Calculated properties

trimethylsilylated α-cristobalite SiO₂(101) (2.4 OSiMe3/nm², 2.4 OH/nm²), reacted CH2 (turned into C2H5 (with CH3 from the slab, on Si)), coverage 0.61 per nm²
functional: r2SCAN on r2SCAN+rVV10 geometries
remark: one of several forms of this termination; other products may be lower
ΔE_vac (adsorbate-covered minus adsorbate-free surface): 0.01 eV

zirconium(III) nitride (Fm3̄m), Ir diffusing by the vacancy mechanism, on N's site, paired with a vacancy of N
functional: PBEsol on r2SCAN geometries
remark: not checked against measurements; activation energies built on it missed their lab check
migration energy for three-dimensional diffusion: 3.49 eV
energy of the highest solute–vacancy exchange transition state above the lowest-energy solute–vacancy pair: 2.57 eV

Si surface vacancy on C11b MoSi₂(110) with Mo/Si termination, ideal cut
functional: RPBE
remark: the same calculation in r2SCAN missed its lab check on pure metals' adatoms; this ideal face wouldn't be stable in equilibrium; may not be converged with the cell's size
activation energy for diffusion along [1̄10] (formation + migration), stoichiometric crystal at 300 °C: 1.57 eV
ΔEf + ΔEm for diffusive transport perpendicular to [1̄10], stoichiometric crystal at 300 °C: 1.59 eV

amorphous In-Ga-Zn oxide (In:Ga:Zn = 1:3:2), In atom (bonded to 6 O; 2.62 Å from the defect) at interstitial H (charge +1; as a hydroxyl; nearest metals Zn at 2.5 Å, Zn at 2.5 Å, In at 2.6 Å, In at 2.7 Å and In at 2.8 Å)
functional: r2SCAN meta-GGA
remark: not checked against measurements; a learned potential made the glass; without the cell's charged background, about 0.2 eV higher per unit of positive charge; with the core hole its sign may differ
initial-state ΔBE(In 1s) vs. the In mean in the defect-free film: 0.16 eV
initial-state ΔBE(In 1s) vs. the same atom without the defect: 0.42 eV

m-HfO₂(010) with TiN(001) top and bottom electrodes and 7.5 additional O atoms per nm², Hf atom (bonded to 6 O at 1.99 to 2.17 Å; 2.0 Å from the defect's centre; 3.1 Å into the monoclinic HfO2(010) from the electrode's outer plane) at an O vacancy (4.1 Å into the monoclinic HfO2(010) from the electrode's outer plane) in a stack
functional: PBEsol ΔSCF on r2SCAN geometries
remark: atoms' shifts narrowly missed their lab check; one small model of the interface; includes a wider rearrangement of the stack; atoms move off their sites; the defect has rebonded away from its first site; a lower structure may be missing; the frozen core made Hf's shifts 21% too large in test molecules
Hf 4f chemical shift relative to the same atom in the absence of the defect: 0.23 eV
Hf 4f binding-energy shift excluding final-state screening, vs. the same atom with no defect: 0.23 eV
Hf 4f chemical shift due to final-state effects, relative to the same atom in the defect-free system: 0.00 eV

AlH(CH₃) adsorbed on the mixed aluminum/rhodium-terminated (110) face of RhAl already carrying 15.8 aluminum adatoms per square nanometer, 1.01 nm² cell
functional: RPBE//rev-vdW-DF2
remark: the same calculation in rev-vdW-DF2 missed its lab check on clean surfaces; the surface itself rearranges; an adsorbed state may be short-lived
formation energy with respect to solid Al and gas-phase CH₄: 0.48 eV

molybdenum (Im3̄m), W_Mo-O_i pair, 108-site supercell
functional: PBEsol on rescaled r2SCAN geometries
remark: not checked against measurements
Eb of the most stable configuration found (Eb > 0 for attraction): 0.005 eV

aqueous cleavage of the Si-N bond of SiCl(OH)2-NHSiH3 (a cluster model of nitride with leftover Cl) by HF2⁻ with NH4⁺, 3 further explicit waters, etchant at 1 mol/L, its parts already together, associative path
functional: B3LYP-D4/C-PCM
remark: this method missed its lab check; ωB97M-V's Si-N barriers are far below those from measured etch rates
ΔG at 25 °C from the lower to the upper of the two points defining the ωB97M-V barrier: 45.4 kJ/mol

surface reaction (CH₃)₂NNH₂(ads) → N(CH₃)₂(ads) + NH₂(ads) on CO-covered Ir(111) (7.8 CO per nm²), 1.03 nm² cell
functional: optB88-vdW//rev-vdW-DF2
remark: the same calculation in rev-vdW-DF2 missed its lab check on clean surfaces' barriers; the layer rearranges into a higher form than its reference, and a lower one may exist
Ea from the adsorbed reactant: 0.75 eV
transition-state energy relative to that on the clean surface, both referenced to the gas phase: 1.26 eV

clean Au(111) single-crystal surface, ordered monolayer of the phosphonic acid C11H25O3P (R-PO(OH)2 → RPO3H* + ½ H2, R = undecyl), 3.43 molecules per nm², 1 per cell
functional: rev-vdW-DF2
remark: without the herringbone reconstruction
number of gauche defects in the tails: 0 per cell
⟨N_bonds⟩ (molecule–surface): 2 per molecule
average adsorbate–substrate bond length d(O–Au): 2.28 Å

gas-phase dissociative ionization e⁻ + MoO2(NH2)(iPr-amd) → MoO(NH2)(iPr-amd) + O⁺ + 2 e⁻, iPr-amd: N,N'-diisopropylacetamidinato
functional: PBE0-D3(BJ)//ωB97X-D3(BJ)
remark: not checked against measurements
0 K thermochemical threshold energy: 19.49 eV

the reaction cyclo[CH2CH2CH2CH2CH2]* → cyclo[CH2CH2CH2CH2CH]* + H* on Co/Si-terminated CoSi2(110)
functional: optB88-vdW//rev-vdW-DF2
remark: not checked against measurements
reaction energy with each species adsorbed separately: 0.11 eV

elementary step CH₃CH₂OH* → CH₃CH₂O* + H* on EtCp-covered Rh(111) (1.9 EtCp nm⁻²), 1.57 nm² cell
functional: RPBE//rev-vdW-DF2
remark: any barrier to entering the layer is left out
apparent activation barrier, referenced to the gas-phase reactant: 1.06 eV

ZnS (F-43m), Ag on Zn's site at the intrinsic stacking fault on (111), charge -1
functional: HSE06 on r2SCAN geometries
remark: not checked against measurements
dopant segregation energy at the site closest to the fault plane, taken from the side of the polar fault with the lower dopant energy, negative values meaning segregation is favored: 0.009 eV
dopant segregation energy at the most favorable site near the fault, taken from the side of the polar fault with the lower dopant energy, negative values meaning segregation is favored: -0.008 eV

InAlP₂ (P4̄m2), vanadium atom occupying an In lattice site
functional: DD-RSH-CAM
remark: less sure for a partly filled d or f shell; this method missed its lab check
acceptor level (0/-) above Ev: 1.57 eV
acceptor level (0/-) below Ec: 0.81 eV

rhombohedral perovskite lanthanum aluminum oxide, (N_O–Vac_O) defect complex, charge +1, atom: O with 2 Al at 1.77 to 1.89 Å and 4 La at 2.55 to 2.90 Å, 3.8 Å from the defect
functional: r2SCAN meta-GGA
net Bader charge on O in the ground state: -1.58 e
defect-induced change in the Bader charge on oxygen: -0.03 e

adsorbate-free β-Ga₂O₃(010), O atom (bonded to C; O-C 1.14 Å; one of 3 alike) of intact adsorbed Mo(CO)6, coverage 0.73 per nm²
functional: r2SCAN ΔSCF on r2SCAN+rVV10 geometries
remark: not checked against measurements; the surface is metastable, as it has a lower form
ΔEB(O 1s) vs. O bonded to C in gas-phase molybdenum hexacarbonyl: -0.17 eV
initial-state part of the O 1s shift (relative to O bonded to C in gaseous hexacarbonylmolybdenum): 0.81 eV
final-state (screening) part of the O 1s shift (relative to O bonded to C in gaseous hexacarbonylmolybdenum): -0.98 eV

α-quartz germanium oxide, (Al_Ge–N_O) defect complex, charge 0, spin 1, about C1 symmetry, nucleus: Al with 3 O at 1.70 to 1.71 Å and 1 N at 1.97 Å, part of the defect, 1.97 Å from the atom with the most spin
functional: PBEsol on HSE06 geometries
remark: the isotropic part lacks core polarization
²⁷Al isotropic hyperfine coupling constant: -13.2 MHz
axial part b of the aluminum-27 hyperfine interaction (A∥ = A_iso + 2b): 1.17 MHz

the fourth intermediate in the aqueous cleavage of the Zr-O bond of Zr(OH)3-OZr(OH)3 (a cluster model of ZrO2) by two HF, 3 further explicit waters, etchant at 1 mol/L, its parts already together, a path on which the metal first binds the new group; at this point: with the bond whole and a new group other than water on the metal
functional: B3LYP-D4/C-PCM
d(Zr–O) for the bond to the leaving group: 2.502 Å

OsAl (Pm3̄m), free-standing (110) nanofilm (thickness 0.42 nm), 2 atomic layers
functional: PBEsol on rescaled r2SCAN geometries
remark: this method missed its lab check on elements' work functions
work function Φ: 4.74 eV

amorphous In-Ga-Zn oxide (In:Ga:Zn = 2:1:3), Zn atom (bonded to 4 O; 3.09 Å from the defect) at two interstitial H from a split H2 (charge 0; as one H on metal and a hydroxyl; the metals nearest to either H are Zn at 1.7 Å, Zn at 1.8 Å, Zn at 2.2 Å, In at 2.6 Å and In at 2.8 Å)
functional: r2SCAN meta-GGA
remark: not checked against measurements; a learned potential made the glass; with the core hole its sign may differ
initial-state ΔBE(Zn 1s) vs. the Zn mean in the defect-free film: 0.02 eV
initial-state ΔBE(Zn 1s) vs. the same atom without the defect: 0.01 eV

a Si vacancy near the interface of SiO2 on Si(111), 1.5 Å into the Si from interface 2, at a site bonded to 4 Si
functional: TASK
remark: one site in one model; one charge is only metastable; the defect moves or rebonds away from this site; includes a wider rearrangement of the stack; the same calculation in HSE06 missed its lab check
+1/0 CTL with respect to the VBM of Si: -0.47 eV

gas-phase abstraction MoH2(EtCp)2 + CH3 → MoH(EtCp)2 + CH4
functional: PW6B95-D3(BJ)//ωB97X-D3(BJ)
remark: the same calculation in ωB97M-V missed its lab check on transition metals' reaction enthalpies
heat of reaction ΔH at 298 K: -161.3 kJ/mol

nickel monoaluminide (Pm3̄m), Ir_Al defect
functional: RPBE on r2SCAN geometries
remark: not checked against measurements
defect formation energy of dissolved Ir, chemical potentials fixed by bulk Ir and bulk Al: 1.37 eV